First-principles data

compound; symmetry; case; theory; remark; electron band mass [m_e]
Cd4SSeTe2; R3m, rhombohedral; -; r2SCAN meta-GGA; -; 0.09
Al5In3P2As2Sb4; Cm, monoclinic; -; PBE+D3; -; 0.10
ScAlBr4Cl2; P-1, triclinic; -; PW91; doubtful; 1.40
Ba6N2BiSb; P-6m2, hexagonal; -; vdW-DF-C09; -; 0.26
Al2AsPO8; I-4; -; DFT (PBE); -; 0.70
Sn2S3Se; Cm; sheet, 1 layer; r2SCAN+D3(BJ)-ATM; doubtful; 0.36
Sr2Bi2O4BrCl; Amm2, orthorhombic; -; DFT (PBE); -; 0.64
Ga4SeS3; Cm; sheet, 2 layers; PBEsol+D3(BJ); -; 0.19